Calculated properties

sapphire (aluminum oxide), pair made of carbon incorporated on the aluminum sublattice and zirconium incorporated on the aluminum sublattice, charge +1, spin 1/2, about C3 symmetry, nucleus: Al with 6 O at 1.84 to 1.96 Å, 2.96 Å from the atom with the most spin, mean of 3 alike by hybrid DFT (HSE06) (remark: this charge is never the stable one; the isotropic part lacks core polarization) → isotropic ²⁷Al HFCC 5.46 MHz, ²⁷Al anisotropic hyperfine constant b (A∥ = a + 2b) 0.94 MHz
low quartz (silica), pair made of aluminum incorporated on the silicon sublattice and sulfur incorporated on the oxygen sublattice, charge 0, spin 1/2, about C1 symmetry, nucleus: Al with 3 O at 1.69 to 1.71 Å and 1 S at 2.33 Å, part of the defect, 2.33 Å from the atom with the most spin by DD-PBE0 on HSE06 geometries (remark: the isotropic part lacks core polarization) → isotropic ²⁷Al HFCC -13.6 MHz, ²⁷Al anisotropic hyperfine constant b (A∥ = a + 2b) -0.15 MHz
wurtzite AlN in P63mc, Mg on Al's site next to a vacancy of Al, charge 0, spin 1, about Cs symmetry, nucleus: Al with 4 N at 1.87 to 1.88 Å, 5.11 Å from the atom with the most spin, mean of 2 alike by r2SCAN on HSE06 geometries (remark: the ground state is unsure; may be spin-contaminated; the isotropic part lacks core polarization) → isotropic ²⁷Al HFCC -14.9 MHz, ²⁷Al anisotropic hyperfine constant b (A∥ = a + 2b) 0.55 MHz
c-indium(III) oxide, pair made of aluminum incorporated on the indium sublattice and zinc incorporated on the indium sublattice, charge 0, spin 1/2, on the In site with 6 O at a mean 2.18 Å and the In site with 6 O at a mean 2.19 Å, about C1 symmetry, nucleus: Al with 6 O at 1.91 to 2.02 Å, part of the defect, 1.99 Å from the atom with the most spin by PBEsol on HSE06 geometries (remark: a lower, rearranged state exists; the isotropic part lacks core polarization) → isotropic ²⁷Al HFCC -17.5 MHz, ²⁷Al anisotropic hyperfine constant b (A∥ = a + 2b) 0.56 MHz